Computed values

Q: What does rev-vdW-DF2 give for the elementary step Mo(PF)F2* + * → Mo(PF)F* + F* on Mo(110)?
A: The Mo-F bond length in the transition state (breaking bond) is 2.21 angstrom, the imaginary frequency of the transition state (magnitude, rigid slab) is 42 cm-1, the net Bader charge of the adsorbate at the transition state is -1.44 e and the ΔZPE‡ (forward) is -0.01 eV.